* CHC(O)CFO adsorbed on Cu(111): optB88-vdW//rev-vdW-DF2 (remark: the same calculation in rev-vdW-DF2 missed its lab check) formation energy (gas-phase reference states: CH₄, H₂O, HF, H₂) 5.49 eV
* dried amorphous SiO₂ with 1.4 × 10¹⁴ free OH/cm² and strained, exposed surface Si, Ge2H6 adsorbed, supercell area of 1.45 nm²: transition-state theory on rev-vdW-DF2//r2SCAN+rVV10 (remark: not checked against measurements; one patch of a glass that a learned potential made; the slab has a lower form) Arrhenius E_des for intact molecular desorption at 250 °C 0.36 eV, 150 °C rate constant for desorption as the intact molecule, as log10(k/s⁻¹) 11.7, 250 °C rate constant for desorption as the intact molecule, as log10(k/s⁻¹) 12.5, 350 °C rate constant for desorption as the intact molecule, as log10(k/s⁻¹) 13.0
* H₂/C54-TiSi₂(111) (Si-terminated, Si precoverage 8.8 nm⁻²), A = 1.36 nm²: r2SCAN+rVV10//rev-vdW-DF2 (remark: the same calculation in rev-vdW-DF2 missed its lab check on clean surfaces) adsorption energy, with more negative values meaning stronger binding -0.04 eV, shift in adsorption energy vs. the clean surface (positive if weaker) 0.00 eV
* organosilicate glass (SiCOH) with CH3/Si = 2/3 (Si₂₇C₁₈O₄₅H₅₄ model), one CO molecule, most stable site in a single supercell, center 2.84 Å from the nearest unperturbed host atom, shortest guest–host distance d(O–H) = 2.72 Å: PBE0-D3(BJ) on r2SCAN+rVV10 geometries (remark: not checked against measurements; the glass is a bond-switching model) dissolution energy (referenced to the free gas, negative if favorable) -0.27 eV
* aqueous [Ni(C3H4N2)(H2O)5]²⁺, octahedral, triplet, ligand bound by 1 ring N, protonated at ring N; ligand, in any protonation state: pyrazole: B3LYP-D4/C-PCM with no outer waters distance from the most positive H to its bonded O atom 0.971 Å, zero-point energy correction 516.0 kJ mol⁻¹, co-ordination number of the nickel centre 6
* (325̄2) twin GB in MoP (WC prototype): PBEsol + Landauer transport (remark: the same calculation in r2SCAN missed its lab check on pure metals' clean boundaries) area-specific resistance 2.88 fΩ m², average reflection probability R 65.2 %, Landauer conductance divided by cross-sectional area 0.2263 ×10¹⁵ S/m²
* ZrBeSi (space group P6₃/mmc, no. 194), r2SCAN-relaxed structure: LAK + Boltzmann transport with a constant mean free path (remark: the same calculation in r2SCAN missed its lab check) normal Hall coefficient at 295 K (low field along a, negative for n-type conduction) -1.91 ×10⁻¹⁰ m³/C, ordinary Hall resistivity per unit field ρH/B at 295 K for weak B along c (negative for electron-like conduction) -22.7 ×10⁻¹⁰ m³/C, orientationally averaged weak-field ordinary Hall coefficient at 295 K -8.83 ×10⁻¹⁰ m³/C
* Si-I, (Fᵢ–Pt_Si) defect complex, charge 0, spin 1/2, about Cs symmetry, nucleus: Si with 1 F at 1.85 Å, 1 Pt at 2.25 Å and 2 Si at 2.34 Å, 2.25 Å from the atom with the most spin: r2SCAN on HSE06 geometries (remark: sensitive to the k-mesh) ∫(ρ↑ − ρ↓) dV over the atom's Voronoi cell 0.018 electrons
* single Ir adatom on free-standing pristine monolayer 1H-WSe₂ under 2% biaxial tensile strain: rev-vdW-DF2 on r2SCAN+rVV10 geometries (remark: the same calculation in r2SCAN+rVV10 missed its lab check; may not be converged) energy at the top of the pass-through barrier, relative to the atom far from the sheet -2.43 eV
* Ge(GeH₃)₂F-GeH₃ + CH3COOOH reaction (aqueous Ge-Ge oxidation, cluster model of Ge), oxidation in a single elementary step, 1 molar etchant, 3 more waters included explicitly: LC-ωPBE-D3(BJ)/SMD//B3LYP-D4 (remark: this method missed its lab check; the change with temperature is unreliable; ωB97M-V's barriers for Ge and SiGe are far above those from measured etch rates) log10 k (Eyring, per bond, k in s⁻¹, 80 °C, 1 M etchant) -10.6
* bare (110) face of tungsten, tetrakis(ethylmethylamido)hafnium adsorbed on a full inhibitor layer of bis(dimethylamino)dimethylsilane (bound by SiMe2(NMe2)2 → SiC4H12N* + C2H6N*; 1.3 per nm²), supercell area of 1.48 nm²: r2SCAN+rVV10 (remark: not checked against measurements) adsorption energy of the intact molecule, negative when bound -0.85 eV
* N on O's site in amorphous InGaZnO4 of low density (5.53 g/cm³), at an O site originally bonded to Zn at 1.84 Å, Zn at 1.87 Å, In at 2.11 Å: HSE06 hybrid DFT (remark: a learned potential made the glass; not checked against measurements, and a related check on crystals missed; the RPA puts such levels lower in energy; one site in one model; may include the glass's own relaxation) E_CBM - E(+1/-1) 0.69 eV
* an adatom of Al on free-standing monolayer phosphorene: dielectric-dependent range-separated hybrid r2SCAN (remark: such values missed their lab check) E(+1/0) - E_VBM 1.14 eV, E_CBM - E(+1/0) 1.01 eV, ε(+1/0) vs. vacuum -4.62 eV, E(0/-1) - E_VBM 1.73 eV, E_CBM - E(0/-1) 0.42 eV, ε(0/-1) vs. vacuum -4.03 eV
* wurtzite GaN (space group P6₃mc, no. 186), Ni_Ga, charge -1, spin 1, about C1 symmetry, nucleus: N with 3 Ga at 1.91 Å and 1 Ni at 2.02 Å, 2.02 Å from the atom with the most spin: HSE06 hybrid DFT isotropic hyperfine parameter A_iso of ¹⁴N 9.39 MHz, ¹⁴N dipolar HFCC A_dip (A∥ = A_iso + 2A_dip) 1.78 MHz, e²Qq/h (¹⁴N) -0.74 MHz, ηQ 0.04, ∫(ρ↑ − ρ↓) dV over the atom's Voronoi cell 0.062 electrons, PAW-sphere s spin population of the atom 0.007 electrons
* amorphous In-Zn oxide (In:Zn = 1:3), In atom (with a share of the trapped electrons; neighbours O at 2.11, 2.14 and 2.15 Å; nearest metal Zn at 2.59 Å; 2.41 Å from the defect) at interstitial H (charge -1; as a hydroxyl; nearest metals In at 2.4 Å, Zn at 2.5 Å, Zn at 2.6 Å, Zn at 2.8 Å and Zn at 2.9 Å): r2SCAN meta-GGA (remark: not checked against measurements; a learned potential made the glass; it may ionize in a larger cell; metals trap two of the electrons, and in HSE06 such forms are almost never as stable as charge +1; includes a lasting rearrangement of the glass; without the cell's charged background, about 0.2 eV higher per unit of positive charge; with the core hole its sign may differ) ΔEB(In 1s, initial state) with respect to the pristine-film In average 0.08 eV, initial-state chemical shift of the In 1s XPS binding energy from the same atom's defect-free value -0.11 eV
* the reaction CH3NC(CH3)O* + O* → CH3C(O)NCH2* + OH* on Rh(111): optB88-vdW//rev-vdW-DF2 (remark: the same calculation in rev-vdW-DF2 missed its lab check) E_act vs. separately adsorbed reactants 1.50 eV
* P21/c ZrO₂ with 3.12% of the cations replaced by Mg, charge-balanced by O vacancies at 1.56% site concentration, lattice-matched to the polar phase's (111) plane under -1% biaxial strain, own minimum-energy orientation, cation disorder from a single Zr₃₁MgO₆₃ SQS: r2SCAN+rVV10 (remark: not checked against measurements; the monoclinic phase is strongly distorted) energy relative to the polar orthorhombic Pca2_1 film 24.8 meV per formula unit
* reaction [Ca(H₂O)₉]²⁺ + NH₂OH ⇌ [Ca(NH₂OH)(H₂O)₇]²⁺ + 2 H₂O in aqueous solution, ligand, in any protonation state: hydroxylamine: PBE0-D3(BJ)/SMD//B3LYP-D4 with no outer waters (remark: the same calculation in ωB97M-V/SMD missed its lab check; the method's mean absolute error on like measurements is 8.8 log units) log stability constant (log₁₀ K) at 25 °C 2.2
* amorphous Si₃N₄ with 4.3×10¹⁴ cm⁻² NH₂ and 4.3×10¹⁴ cm⁻² NH, reaction [C4H7O2]* + Ru(EtCp)2 → EtCp* + [C4H7O2]Ru(EtCp) (Ru(EtCp)2 = bis(ethylcyclopentadienyl)ruthenium) at a full inhibitor layer of butanoic acid (bound by nPrCOOH + NH2* → C4H7O2* + NH3; 4.3 per nm²), less one molecule per cell,, surface cell area 1.16 nm², p = 10 Pa: transition-state theory on optB88-vdW//r2SCAN+rVV10 (remark: not checked against measurements; from a constrained structure, not a true saddle; its edge-sharing tetrahedra may be unusually reactive; one patch of a glass that a learned potential made; the slab has a lower form; with estimated vibrations) log10 of the forward rate constant from the adsorbed state (s⁻¹) at 250 °C -36.4
* clean c-TaN(100) with a distorted structure, C atom (bonded to O and Mo, and to 2 Ta of the surface; one of 2 alike) of intact adsorbed Mo(CO)6, adsorbate coverage of 0.65 per nm²: PBEsol ΔSCF on r2SCAN+rVV10 geometries (remark: not checked against measurements; the thin slab distorts; the surface is metastable, as it has a lower form; the slab is probably too thin, so it may be 0.4 eV off) chemical shift ΔEb of the C 1s photoelectron line after adding the work function of the surface without adsorbates, taking C attached to O and Mo in gas-phase Mo hexacarbonyl as zero -5.31 eV
* YHg3 (space group P63/mmc), r2SCAN structure: r2SCAN meta-GGA a-axis ρ₀λ figure of merit in the constant-mean-free-path approximation 13.7 ×10⁻¹⁶ Ω m², resistivity–mean free path product for transport along c, constant-λ approximation 14.2 ×10⁻¹⁶ Ω m², ρλ (constant λ, from direction-averaged σ) 13.8 ×10⁻¹⁶ Ω m²
* Al-terminated θ-CuAl2(110) under a thin melt-quenched SiO2 layer, layer of 39 atoms per nm², mean of 2 samples, cut with its top layer 1.35 Å above the next (Al) layer, termination variant 1, 163 Å² surface cell: r2SCAN + Boltzmann transport (remark: this method missed its lab check on pure metals; a learned potential made the layer) drift-momentum loss fraction 1 − p on electron scattering (specular = 0) 0.781, direction-averaged (ρ − ρ_bulk)·d per surface of a thick film 10.23 μΩ cm nm, thickness-normalized surface resistivity contribution, Δρ·t per surface, thick film, [001] current direction 9.51 μΩ cm nm, thickness-normalized surface resistivity contribution, Δρ·t per surface, thick film, [11̄0] current direction 10.94 μΩ cm nm
* chlorine substituted for silicon at the (103)[010] symmetrical tilt grain boundary in C11b-structured WSi₂, solute concentration at the boundary of 1 atom/1.00 nm²: r2SCAN meta-GGA (remark: not checked against measurements) Rice-Wang ΔW_sep per solute, no solute migration to a better surface site after cleavage (< 0 embrittling) -4.02 eV, Δ(2γ_int), solute left at its as-cleaved site -0.65 J m-2, as-cleaved fracture-surface segregation energy relative to substitutional solute in bulk WSi₂ (negative = attractive) -5.66 eV
* wurtzite AlN, Nᵢ, charge state -1: r2SCAN meta-GGA (remark: such values missed their lab check) N 1s binding energy shift relative to defect-free bulk in the initial-state approximation (single atom 0.0 Å from the defect centre) -0.58 eV, N 1s binding energy shift relative to defect-free bulk in the initial-state approximation (single atom 1.5 Å from the defect centre) -0.64 eV, N 1s binding energy shift relative to defect-free bulk in the initial-state approximation (single atom 2.4 Å from the defect centre) -0.92 eV, mean initial-state N 1s binding energy shift of 2 atoms at 2.7 Å from the defect centre, relative to the pristine crystal -0.88 eV, mean initial-state N 1s binding energy shift of 2 atoms at 3.0 Å from the defect centre, relative to the pristine crystal -0.40 eV, mean initial-state N 1s binding energy shift of 2 atoms at 3.2 Å from the defect centre, relative to the pristine crystal -0.35 eV